First-principles data

formula	case	theory	remark	result
amorphous In-Ga oxide (In:Ga = 2:1)	O atom (bonded to 2 In and 2 Ga; to 1 In and 2 Ga without the defect; 3.10 Å from the defect) at interstitial H (charge -1; as a hydroxyl; nearest metals In at 2.1 Å, In at 2.4 Å, In at 2.4 Å, In at 2.7 Å and In at 2.8 Å)	r2SCAN meta-GGA	such values missed their lab check; a learned potential made the glass; the structure isn't a minimum in HSE06; it may ionize in a larger cell; metals trap two of the electrons, and in HSE06 such forms are almost never as stable as charge +1	quadrupole coupling C_Q of ¹⁷O -4.59 MHz; field-gradient asymmetry η 0.55
non-crystalline InGaZnO₄ formed by cooling at 3 kelvin per picosecond	O atom (bonded to 1 In, 1 Ga and 1 Zn; to 2 In, 1 Ga and 1 Zn without the defect; 2.78 Å from the defect) at an O vacancy holding one H (charge +1; as H on metal; the missing O was bonded to 1 In, 1 Ga and 1 Zn; nearest metals Zn at 1.8 Å, In at 2.0 Å, Ga at 2.5 Å, Ga at 3.3 Å and In at 3.7 Å)	HSE06 on r2SCAN geometries	such values missed their lab check; a learned potential made the glass	quadrupole coupling C_Q of ¹⁷O 4.78 MHz
am-Ga₂O₃	O atom (bonded to 3 Ga; 2.39 Å from the defect) at interstitial H (charge -1; as H on metal; nearest metals Ga at 1.7 Å, Ga at 1.9 Å, Ga at 2.8 Å, Ga at 3.2 Å and Ga at 3.3 Å)	r2SCAN meta-GGA	such values missed their lab check; a learned potential made the glass; usually not the lowest form at this charge	quadrupole coupling C_Q of ¹⁷O 3.89 MHz; field-gradient asymmetry η 0.73
amorphous In-Ga-Zn-O (In:Ga:Zn = 2:3:1)	O atom (bonded to 2 In, 1 Ga and 1 Zn at 1.86 to 2.39 Å), sample 4, generated by quenching, no defect introduced	r2SCAN meta-GGA	such values missed their lab check; a learned potential made the glass	quadrupole coupling C_Q of ¹⁷O 3.53 MHz; field-gradient asymmetry η 0.73
amorphous Ga-Zn-O with Ga:Zn = 2:1	O atom (bonded to 3 Ga; 3.07 Å from the defect) at an O vacancy (charge +2; the missing O was bonded to 2 Ga and 1 Zn; nearest metals Zn at 2.6 Å, Zn at 3.0 Å, Ga at 3.1 Å, Ga at 3.2 Å and Ga at 3.6 Å)	r2SCAN meta-GGA	such values missed their lab check; a learned potential made the glass	quadrupole coupling C_Q of ¹⁷O 6.04 MHz; field-gradient asymmetry η 0.36
amorphous Ga-Zn-O with Ga:Zn = 1:5	O atom (bonded to 4 Zn; 2.88 Å from the defect) at interstitial H (charge -1; as H on metal; nearest metals Zn at 1.7 Å, Zn at 1.7 Å, Ga at 2.9 Å, Zn at 3.2 Å and Zn at 3.2 Å)	LAK on r2SCAN geometries	such values missed their lab check; a learned potential made the glass; usually not the lowest form at this charge	quadrupole coupling C_Q of ¹⁷O -2.26 MHz
amorphous In-Zn-O with In:Zn = 1:3	O atom (bonded to 3 In and 1 Zn; 3.75 Å from the defect) at an O vacancy with one H 2.4 Å away (charge -1; as H on metal; the missing O was bonded to 1 In and 3 Zn; the metals nearest to the vacant site are In at 1.7 Å, Zn at 1.8 Å, Zn at 2.0 Å, Zn at 2.3 Å and In at 3.3 Å)	HSE06 on r2SCAN geometries	such values missed their lab check; a learned potential made the glass; it may ionize in a larger cell; metals trap two of the electrons, and in HSE06 such forms are almost never as stable as charge +1	quadrupole coupling C_Q of ¹⁷O -2.38 MHz
amorphous In-Zn oxide (In:Zn = 2:1)	O atom (neighbours Zn at 2.02 Å (which has 4 O), In at 2.15 Å (6 O), Zn at 2.16 Å (4 O), In at 2.26 Å (6 O); 3.03 Å from the defect) at interstitial H (charge -1; as H on metal; nearest metals Zn at 1.6 Å, Zn at 2.2 Å, Zn at 2.7 Å, In at 2.8 Å and Zn at 3.0 Å)	HSE06 on r2SCAN geometries	such values missed their lab check; a learned potential made the glass; usually not the lowest form at this charge; includes a lasting rearrangement of the glass	quadrupole coupling C_Q of ¹⁷O 3.84 MHz; field-gradient asymmetry η 0.44
amorphous In-Ga-Zn-O (In:Ga:Zn = 1:4:1)	O atom (bonded to 2 Ga and 1 Zn; 1.67 Å from the defect) at an O vacancy (charge +2; the missing O was bonded to 2 Ga and 1 Zn; nearest metals Ga at 1.9 Å, Zn at 2.1 Å, Ga at 2.6 Å, Ga at 3.4 Å and Ga at 3.4 Å)	HSE06 on r2SCAN geometries	such values missed their lab check; a learned potential made the glass; includes a lasting rearrangement of the glass	quadrupole coupling C_Q of ¹⁷O 6.84 MHz
amorphous In-Ga-Zn-O (In:Ga:Zn = 1:2:1)	O atom (bonded to 1 In and 2 Ga; to 2 Ga without the defect; 3.12 Å from the defect) at an O vacancy (charge +2; the missing O was bonded to 1 In and 2 Zn; nearest metals Zn at 2.0 Å, In at 2.0 Å, Zn at 2.1 Å, Ga at 3.5 Å and In at 3.7 Å)	HSE06 on r2SCAN geometries	such values missed their lab check; a learned potential made the glass; includes a lasting rearrangement of the glass	quadrupole coupling C_Q of ¹⁷O 4.79 MHz
amorphous In-Ga-O with In:Ga = 1:5	O atom (bonded to 1 In and 2 Ga; 2.43 Å from the defect) at interstitial H (charge -1; as a hydroxyl; nearest metals Ga at 2.3 Å, Ga at 2.5 Å, Ga at 2.6 Å, Ga at 2.7 Å and Ga at 2.9 Å)	HSE06 on r2SCAN geometries	such values missed their lab check; a learned potential made the glass; metals trap two of the electrons, and in HSE06 such forms are almost never as stable as charge +1; includes a lasting rearrangement of the glass	quadrupole coupling C_Q of ¹⁷O 4.92 MHz
amorphous In-Zn oxide (In:Zn = 1:2)	O atom (bonded to 4 Zn; 3.12 Å from the defect) at an O vacancy holding one H (charge -1; as H on metal; the missing O was bonded to 4 Zn; nearest metals Zn at 1.7 Å, Zn at 1.8 Å, Zn at 2.3 Å, Zn at 3.2 Å and Zn at 3.4 Å)	HSE06 on r2SCAN geometries	such values missed their lab check; a learned potential made the glass; it may ionize in a larger cell; metals trap two of the electrons, and in HSE06 such forms are almost never as stable as charge +1; includes a lasting rearrangement of the glass	quadrupole coupling C_Q of ¹⁷O -2.24 MHz
amorphous In-Ga-Zn-O (In:Ga:Zn = 5:1:6)	O atom (bonded to 1 In and 3 Zn; 3.00 Å from the defect) at an O vacancy holding one H (charge +1; as H on metal; the missing O was bonded to 4 Zn; nearest metals Zn at 1.9 Å, Zn at 1.9 Å, Zn at 1.9 Å, Zn at 2.2 Å and Ga at 3.4 Å)	r2SCAN meta-GGA	such values missed their lab check; a learned potential made the glass	quadrupole coupling C_Q of ¹⁷O 1.66 MHz; field-gradient asymmetry η 0.44
amorphous In-Ga-Zn oxide (In:Ga:Zn = 3:2:1)	O atom (bonded to 2 In and 1 Ga; 3.28 Å from the defect) at an O vacancy (charge +2; the missing O was bonded to 2 In, 1 Ga and 1 Zn; nearest metals In at 2.5 Å, Zn at 2.5 Å, In at 2.6 Å, Ga at 3.1 Å and Ga at 3.1 Å)	HSE06 on r2SCAN geometries	such values missed their lab check; a learned potential made the glass	quadrupole coupling C_Q of ¹⁷O 4.45 MHz
amorphous In-Zn-O with In:Zn = 1:1	O atom (bonded to 1 In and 2 Zn; 2.95 Å from the defect) at interstitial H (charge -1; as H on metal; nearest metals Zn at 1.6 Å, In at 2.0 Å, Zn at 2.4 Å, Zn at 2.7 Å and Zn at 3.1 Å)	HSE06 on r2SCAN geometries	such values missed their lab check; a learned potential made the glass; usually not the lowest form at this charge; includes a lasting rearrangement of the glass	quadrupole coupling C_Q of ¹⁷O -4.50 MHz
amorphous In-Ga-O with In:Ga = 1:1	O atom (bonded to 3 In and 1 Ga; 3.94 Å from the defect) at an O vacancy (charge +2; the missing O was bonded to 3 In and 1 Ga; nearest metals In at 2.0 Å, In at 2.1 Å, Ga at 2.3 Å, In at 2.5 Å and Ga at 3.3 Å)	HSE06 on r2SCAN geometries	such values missed their lab check; a learned potential made the glass	quadrupole coupling C_Q of ¹⁷O -2.71 MHz